DFT results

Within PBE+D3(BJ), SnCuO2 (P4mm) is found to have a heat of formation of -0.82 eV atom⁻¹.

Cd5S2SeTe2 (R3m) was studied in SevenNet-l3i5 (machine-learned potential), where its heat of formation equals -0.54 eV atom⁻¹.

YGaInN3 (Cc) was studied in PET-MAD-S 1.6+D3(BJ) (machine-learned potential), where its heat of formation equals -0.87 eV atom⁻¹.

Within PET-OMat-S (machine-learned potential), TiIrSi2 (Pmn2_1) is found to have a heat of formation of -0.60 eV atom⁻¹.

Pt10AuAlAs2 (Pmmm) was studied in PET-MAD-S 1.6 (machine-learned potential), where its heat of formation equals -0.33 eV atom⁻¹.

Within PBEsol, TiAsTe (Immm) is found to have a heat of formation of -0.77 eV atom⁻¹.

ordered Sb2Se1.5Te1.5 (P-1) was studied in PBE (remark: doubtful: it includes the strain energy of another functional's geometry), where its heat of formation equals -0.17 eV atom⁻¹.

Within r²SCAN+D4, MgSO4 (anhydrous magnesium sulfate) (Cmcm) (remark: doubtful: it includes the strain energy of another functional's geometry) is found to have a heat of formation of -2.21 eV atom⁻¹. Experiment gives it a formation enthalpy of -1284.9 kJ/mol, or -2.2195 eV/atom (298 K).